DFT results

Q: What does r²SCAN give for K6ZnS4 (space group P63mc) (+1.5% uniaxial deformation along [11-20])?
A: The electron effective mass is 0.41 m_e.

Q: What does GGA-PBEsol give for AgCuGa2Se4 (space group I-4)?
A: The lattice constant a is 5.727 Å, the lattice constant c is 11.17 Å, the density is 5.683 g/cm³, the mean distance to the nearest neighbour is 2.431 Å, the shortest distance from Ga to its first shell of neighbours is 2.427 Å and the longest distance from Ga to its first shell of neighbours is 2.441 Å.